Simulation summary

| Formula | System | Method | Remark | (0/-1) charge transition level above the VBM of GaN [eV] |
|---|---|---|---|---|
| N_O near the SiO2/GaN polar-face interfaces | Ga-face (0001) GaN/a-SiO2 interface 1, site 2.3 Å into the SiO2, bonded to 2 Si | DFT (r2SCAN) | one site in one model; the same calculation in HSE06 missed its lab check | 1.33 |